- antipolar orthorhombic (Pbca) HfO2 with Ce on 6.25% of the cation sites, with the dopants filling adjacent cation planes in turn, normal to the polar phase's c axis, Hf₃₀Ce₂O₆₄ cell at its equilibrium lattice parameters: HSE06 on r²SCAN+rVV10 geometries (remark: not checked against measurements) calculated band gap (counting any defect levels) 4.1 eV
- (001) face of bare monoclinic HfO₂, ordered monolayer of the thiol C8H18S (R-SH → RS* + H*, R = octyl, H* on a surface anion), coverage 3.79 molecules nm⁻², 1 per surface cell: r²SCAN+rVV10 on rev-vdW-DF2 geometries (remark: this kind of calculation missed its lab check; such changes were mostly too negative) change in work function on coating (the step in the vacuum level, with no band bending) -1.19 eV
- anatase TiO2, stress-free, space group I41/amd: r²SCAN+rVV10 (remark: not checked against measurements) share of O in the valence band edge 0.97, share of Ti in the conduction band edge 0.98
- zinc-blende AlP, Si_P, each chemical potential set to the energy per atom of the pure element: rev-vdW-DF2 with HSE06 band edges (remark: not checked against measurements) formation energy with Fermi level in mid gap 2.56 eV, most stable charge with Fermi level in mid gap -1 e
- a 6-atom Ru cluster on bare TaC(100), lowest form found, unreacted with the surface: r²SCAN+rVV10 (remark: this method missed its lab check; a larger cell may hold a lower, longer shape) binding energy per atom against isolated adatoms (positive if bound) 0.86 eV, energy to detach one atom as an isolated adatom 1.01 eV, energy per atom relative to the bulk metal 1.20 eV, binding energy per atom against free atoms (positive if bound) 5.47 eV, energy to split into adsorbed clusters of 4 and 2 atoms 1.20 eV, energy to split into adsorbed clusters of 3 and 3 atoms 1.11 eV
- the gas-phase reaction Hf(NiPr2)4 → HfH(NiPr2)3 + iPrN=CMe2: r²SCAN-D4//ωB97M-V (remark: not checked against measurements) activation enthalpy at 298 K (one step) 152.5 kJ/mol
- amorphous Al2O3 with 7.2 OH per nm², reaction O-H* + HBpin → O-B(pin)* + H2 (HBpin = pinacolborane), 1.11 nm² cell, gas at 10 Pa: transition-state theory on rev-vdW-DF2//r²SCAN+rVV10 (remark: this method missed its lab check on sticking probabilities; a higher saddle may lie on the way; one patch of a glass that a learned potential made; other bonds change too; the slab has a lower form) log10 of the reverse rate constant in s⁻¹ (250 °C) -2.2, log10 of the reaction probability per collision (250 °C) -2.4
- InGaZnO₄ (P2/m, No. 10), Vac_Zn–Al_Ga, row-ordered Ga/Zn, q = -1, S = 1/2, approximately C1 symmetry: DD-PBE0 on HSE06 geometries (remark: this charge is never the stable one) net spin on all the Al atoms 0.00 electrons, net spin on all the Ga atoms -0.01 electrons, net spin on all the In atoms 0.00 electrons, net spin on all the O atoms 1.01 electrons, net spin on all the Zn atoms 0.01 electrons
- Ir(cyclo[C(CHCH3)CHCHCHCH])(cod) adsorbed on Ir(211), cod: 1,5-cyclooctadiene: optB88-vdW//rev-vdW-DF2 (remark: the same calculation in rev-vdW-DF2 missed its lab check) formation energy (against Ir(s), CH4(g) and H2(g)) 10.98 eV
- hydrogenated amorphous silicon-carbon alloy (a-SiC:H) with 42 at.% H (model composition Si₄₀C₄₄H₆₀), reaction Si-C + H2 → Si-H + H-C of one molecule with one Si-C bond, single typical site, bond length 1.88 Å, first shell of target Si: 4 C, of leaving C: 2 H and 2 Si, angles to the bond at C: 107°, 108°, 111°: rev-vdW-DF2 on r²SCAN+rVV10 geometries (remark: not checked against measurements; the glass is a bond-switching model) energy of the molecule beside the bond before it reacts (relative to the free gas and the empty glass) -0.12 eV
- gas-phase dissociative ionization e⁻ + BMe2(StBu) → BMe2 + StBu⁺ (rearranged) + 2 e⁻: r²SCAN-D4//ωB97X-D3(BJ) (remark: not checked against measurements) thermochemical threshold energy at 0 K 10.53 eV
- α-cristobalite SiO2(101) with 4.9 single silanols per nm², O atom (in H3HfO3; bonded to H and Hf; accepting an H bond from O; one of 3 alike) of the adsorbed product of the step O-HfCl(OH)2* + H2O → O-Hf(OH)3* + HCl (earlier: HfCl4 binds at O-H and loses Cl as HCl, then H2O replaces the grafted group's Cl with OH, releasing HCl (twice)), coverage 0.61 per nm²: PBEsol ΔSCF on r²SCAN+rVV10 geometries (remark: not checked against measurements; the product may have lower forms) core-level O 1s binding-energy shift (relative to O bonded to 2 H in gaseous H2O) -2.14 eV
- Sb on W's site in amorphous W2N, mean over sites: r²SCAN (remark: a learned potential made the glass) Bader charge of Sb -0.28 e, Bader volume of Sb 18.9 Å³, magnetic moment of Sb 0.0 μB, distance from Sb to its nearest atom 2.58 Å
- Y₃Rh₂Si₃ (Cmcm, No. 63), r2SCAN-optimized geometry with lattice parameters a < b < c: LAK + Boltzmann transport with a constant mean free path (remark: not checked against measurements) transverse orbital magnetoresistance Δρ/ρ (averaged over three axes, with field times mean free path at 100 T nm) 2.0 %, transverse orbital magnetoresistance Δρ/ρ (averaged over three axes, with field times mean free path at 1000 T nm) 51 %, longitudinal orbital magnetoresistance Δρ/ρ (averaged over three axes, with field times mean free path at 100 T nm) 0.80 %, longitudinal orbital magnetoresistance Δρ/ρ (averaged over three axes, with field times mean free path at 1000 T nm) 11 %
- gaseous Cu(acac)(N2), name: (acetylacetonato)(dinitrogen)copper: ωB97M-V//ωB97X-D3(BJ) change in the cation's energy on relaxing from the neutral's geometry -0.34 eV
- O interstitial in an electrode/dielectric/electrode stack of amorphous Al₂O₃ between TiN(001), interface 1, 1.9 Å from the electrode's surface plane, 8.6×10¹³ /cm²: r²SCAN (remark: one site in one model; the defect moves or rebonds away from this site) number of Bader electrons that the electrode gains from the defect -1.23, length of the O atom's shortest bond, to Al 1.86 Å, Bader charge of the O atom -1.56 e
- gaseous Ti(OH)3, name: trihydroxotitanium: ωB97X-D3(BJ) zero-point energy 1.025 eV, lowest harmonic wavenumber 119 cm-1, highest harmonic wavenumber 3997 cm-1
- gas-phase reaction AlH2Cl → AlH + HCl: CCSD(T)//PBE0-D3(BJ) (remark: not checked against measurements) reaction enthalpy at 298 K 271.1 kJ/mol
- amorphous 5:1:3 indium-gallium-zinc oxide, O atom (bonded to 3 In and 1 Zn; 2.68 Å from the defect) at an O vacancy holding one H (charge +1; as H on metal; the missing O was bonded to 3 In and 1 Zn; nearest metals Zn at 1.6 Å, In at 2.1 Å, In at 2.6 Å, Zn at 3.0 Å and In at 3.0 Å): r²SCAN (remark: not checked against measurements; a learned potential made the glass; without the cell's charged background, about 0.2 eV higher per unit of positive charge; with the core hole its sign may differ) initial-state O 1s binding-energy shift (relative to its element's mean in the defect-free film) 0.09 eV, initial-state O 1s binding-energy shift (relative to the same atom without the defect) -0.07 eV
- Ru₂Al₃ (I4/mmm, No. 139), one O atom captured by the Al monovacancy, the lowest of the inequivalent Al sites, O next to 4 Al and 1 Ru, one Ru atom moved from its own site to a site of Al: r²SCAN (remark: not checked against measurements) binding energy of interstitial O to the vacancy (positive if they attract, without zero-point energy) 1.20 eV, binding energy of interstitial O to the vacancy (positive if they attract, with zero-point energy) 1.22 eV
- dissociative ionization of gaseous NH₂F into NHF + H⁺ + 2 e⁻ by electron impact: PBE0-D3(BJ)//ωB97X-D3(BJ) (remark: not checked against measurements) thermochemical threshold energy at 0 K 17.29 eV
- MoCl₄ adsorbate on Mo(111): detailed balance with unit sticking on optB88-vdW//rev-vdW-DF2 (remark: the same calculation in rev-vdW-DF2 missed its lab check on binding energies; some starts fell apart, so it may be short-lived) log10 of the desorption rate constant in s⁻¹ (200 °C) -41.3, log10 of the desorption rate constant in s⁻¹ (300 °C) -31.0, log10 of the desorption rate constant in s⁻¹ (400 °C) -23.8
- wurtzite ZnO co-doped with Li (16.7% of cation sites) and In (16.7% of cation sites), fully relaxed, single Zn₃₂Li₈In₈O₄₈ SQS: PBEsol (remark: the same calculation in HSE06 missed its lab check) calculated band gap (counting any defect levels) 0.3 eV
- cubic GaAs, Cᵢ, charge +1, spin 1/2, about C2v symmetry, nucleus: As with 4 Ga at 2.36 to 2.48 Å, 3.53 Å from the atom with the most spin, mean of 2 alike: DD-PBE0 on HSE06 geometries (remark: the isotropic part lacks core polarization) isotropic ⁷⁵As hyperfine coupling a 38.4 MHz, axial ⁷⁵As hyperfine coupling b (A∥ = a + 2b) 10.3 MHz
- indium gallium oxide (amorphous, 2 In per 1 Ga), O atom (bonded to 2 In and 2 Ga; 3.41 Å from the defect) at an O vacancy holding one H (charge +1; as H on metal; the missing O was bonded to 2 In and 1 Ga; nearest metals In at 2.0 Å, In at 2.1 Å, Ga at 2.8 Å, In at 3.1 Å and Ga at 3.2 Å): HSE06 on r²SCAN geometries (remark: such values missed their lab check; a learned potential made the glass; includes a lasting rearrangement of the glass; the sign means little, as η is near 1) quadrupole coupling C_Q of ¹⁷O 2.24 MHz
- cluster of 6 Ir atoms on TiN(111) where the next N layer is replaced in full by O, most stable structure located, not reacted with the substrate: r²SCAN+rVV10 (remark: this method missed its lab check; rests on an intact structure that is metastable against reacting with the surface; an idealized termination) binding energy per atom against isolated adatoms (positive if bound) 3.00 eV, energy to detach one atom as an isolated adatom 4.37 eV, energy to split into adsorbed clusters of 4 and 2 atoms 5.05 eV, energy to split into adsorbed clusters of 3 and 3 atoms 5.18 eV
- RuAl (Pm3̄m, No. 221), hydrogen displaced off-center from the ruthenium lattice site: RPBE + defect scattering theory (remark: not checked against measurements) residual resistivity in the dilute limit 7.16 μΩ cm per at.%
- diamond cubic Si, Ba_Si: HSE06 (remark: not converged with the cell's size) transition level above valence band (+1/0) 0.45 eV, transition level below conduction band (+1/0) 0.69 eV, transition level above valence band (0/-1) 0.79 eV, transition level below conduction band (0/-1) 0.35 eV [expt.: Si (Fd-3m): defect level below the conduction band 0.32 eV (for Ba, donor), defect level above the valence band 0.5 eV (for Ba, acceptor)]
- the reaction Rh(Cp)* → Rh(cyclo[CCHCHCHCH])* + H* on Al/Rh-terminated RhAl(110): rev-vdW-DF2 C-H distance in the transition state (breaking bond) 1.64 Å, magnitude of the transition state's imaginary frequency (rigid slab) 792 cm-1, net Bader charge on the adsorbate in the transition state -0.93 e, zero-point correction to the forward barrier -0.18 eV
- the reaction Si3H8* → SiH3SiH2SiH2* + H* on Si-terminated C54-TiSi2(111): rev-vdW-DF2 (remark: this method missed its lab check; it probably has a faster way to split) activation barrier from the adsorbed reactant 0.17 eV, energy of the transition state relative to the gas-phase reactant -0.63 eV
- electron-attachment-induced dissociation of gaseous GeO into Ge⁻ and a neutral oxygen atom: B2GP-PLYP-D3(BJ)//ωB97X-D3(BJ) (remark: not checked against measurements) thermochemical threshold energy at 0 K 5.63 eV
- amorphous 1:3:6 indium-gallium-zinc oxide, O atom (bonded to 1 In and 3 Zn; 2.68 Å from the defect) at an O vacancy holding two H (charge 0; as two H on metals; the missing O was bonded to 1 In, 1 Ga and 2 Zn; nearest metals Ga at 1.8 Å, Zn at 1.8 Å, Zn at 2.5 Å, In at 2.9 Å and Zn at 3.5 Å): r²SCAN (remark: not checked against measurements; a learned potential made the glass; includes a lasting rearrangement of the glass; with the core hole its sign may differ) initial-state O 1s binding-energy shift (relative to its element's mean in the defect-free film) -0.12 eV, initial-state O 1s binding-energy shift (relative to the same atom without the defect) -0.59 eV